Calculated properties

Task: estimate the HSE06 ΔSCF on r2SCAN+rVV10 geometries result for a C atom (in a molecule with no bond to the surface; bonded to H, 2 C and Ru; one of 5 alike) of intact adsorbed RuCpEt(CO)2 on amorphous SiO$_2$ surface with OH at an areal density of 4.1 nm⁻² (coverage = 0.69/nm2) (remark: not checked against measurements; one small patch, and a learned potential made the glass; the surface is metastable, as it has a lower form).
Answer: core-level C 1s binding-energy shift (relative to C bonded to H, 2 C and Ru in gaseous RuCpEt(CO)2) -0.52 eV